DFT results

| Formula | Symmetry | Case | Functional | Result |
|---|---|---|---|---|
| RhKCs2Cl6(110) surface | Fm-3m, #225 | 14.9 Å thin film | DFT-HSE06 | ionization potential 6.56 eV |
| CuNi2Mn(100) surface | I4/mmm, #139 | 5.4 Å thin film | DFT-HSE06 | net moment 1.49 μB per atom |